Calculated properties

We ran LAK on r2SCAN geometries on an In atom (bonded to 5 O; to 6 O without the defect; 2.85 Å from the defect) at interstitial H (charge -1; as a hydroxyl; nearest metals Ga at 2.5 Å, In at 2.6 Å, In at 2.9 Å, Ga at 2.9 Å and In at 3.0 Å) in low-density amorphous structure of InGaZnO4 at 5.24 grams per cubic centimetre (remark: such values missed their lab check, which had only other elements; a learned potential made the glass; metals trap two of the electrons, and in HSE06 such forms are almost never as stable as charge +1; includes a lasting rearrangement of the glass) and found that its indium-115 quadrupolar coupling C_Q is 147 MHz.